Simulation summary

| Compound | Space group | Case | Theory | Remark | Result |
|---|---|---|---|---|---|
| trigonal ZrTi₂Te₆ | P-31m | tantalum replacing titanium (TaTi), 1 in 6 | r2SCAN-L | doubtful: it includes the strain energy of another functional's geometry | substitution energy 1.27 eV |
| rhombohedral Zr₂Ti₂C₃N(11-20) slab | R-3m | 7.9 Å film | r2SCAN | - | surface energy 3.09 J/m² |
| Ir2MgAl | P4/mmm | - | LDA | - | density of states within about 0.4 eV of the Fermi level 0.384 states/eV per atom |
| Cu2SiSe4 | I-42m | (101) surface, 9.5 Å film | PET-OMat-S (machine-learned potential) | - | surface energy 0.24 J/m² |
| Nowotny–Juza LiZnAs | - | neutral arsenic self-interstitial (Asᵢ), 48-atom cell | MGGAC | - | net spin moment of the cell 1 μB; largest spin moment on one atom 0.184 μB |
| monoclinic ScBi₄SbTe₉ | Cm | freestanding sheet, 1 layer | r2SCAN+D3(BJ) | - | cleavage energy 0.31 J/m² |
| trigonal Zr₄TiNbN₆ | P3m1 | neutral nitrogen vacancy (VN) (site 6 of 6), 48-atom cell, from the pure elements | r2SCAN+SOC | doubtful: it includes the strain energy of another functional's geometry | formation energy 3.45 eV |
| bcc Ta(001) slab | - | 11.5 Å film | WC | - | density of states within about 0.2 eV of the Fermi level 1.063 states/eV per atom |
| rhombohedral MnHgSe₂ | R-3m | - | PBEsol+DMFT | - | largest lasting moment of a d shell in the paramagnet 3.103 μB; largest instantaneous moment of a d shell 3.348 μB |
| monoclinic CoSI | C2/m | freestanding sheet, 2 layers | r2SCAN+rVV10 | - | ionization potential 5.25 eV |
| tetragonal BaZn₂AlGe(100) slab | I4mm | 11.1 Å film | r2SCAN | - | work function 3.33 eV |
| Fe | - | (0001) film, about 8 Å thick | PBEsol | - | lattice constant a 2.425 Å; mean distance to the nearest neighbour 2.363 Å; height between the outermost atoms 5.738 Å |
| orthorhombic La₂InBi₅ | Cmmm | germanium replacing indium (GeIn), 1 in 4 | r2SCAN | - | lattice constant a 9.742 Å; lattice constant b 9.896 Å; lattice constant c 5.078 Å; mean distance from the doped site to its 12 nearest neighbours 3.455 Å; change in volume per atom -0.756 % |
| NbW2Mo | F-43m | (110) surface, 11.2 Å film | PBEsol | - | work function 4.66 eV |
| orthorhombic ScHfZr₆ | Amm2 | vanadium replacing hafnium, 1 in 4 | SevenNet-0 (machine-learned potential) | - | substitution energy 0.88 eV |
| tetragonal Ti₂WP₂ | P4/mbm | - | PET-OMAD-S (machine-learned potential) | - | formation energy -1.00 eV per atom |
| tetragonal Tl₂MnSnTe₄ | I-42m | neutral tellurium on the tin site (TeSn), 32-atom cell, from the pure elements | PBEsol | not the ground state | formation energy 1.33 eV |
| tetragonal UNi₂P₂(100) slab | I4/mmm | 5.6 Å film | LDA | doubtful | net magnetic moment 0.40 μB per atom |
| tetragonal ScRh₄ | I4/m | - | PBEsol | - | bulk modulus 217 GPa |
| hexagonal Ba₃AlN₃ | P6₃/m | neutral aluminum self-interstitial (Alᵢ), 42-atom cell | HSE06 | - | computed gap between filled and empty levels 0.473 eV; net spin moment of the cell 1 μB; largest spin moment on one atom 0.079 μB |
| Hf3ZrP4 | P3m1 | neutral Hf-on-Zr antisite, 32-atom cell, from the pure elements | r2SCAN | - | formation energy 0.26 eV |
| SnSO5 | C2/c | - | MACE-MPA-0 (machine-learned potential) | - | bulk modulus 59 GPa |
| α-Nb₃Br₈ | - | freestanding sheet, 1 layer | r2SCAN+D3(BJ)-ATM | - | formation energy -1.25 eV per atom |
| tetragonal Nb₃B₂ | P4/mbm | - | HSE06 | - | density of states within about 0.4 eV of the Fermi level 0.231 states/eV per atom |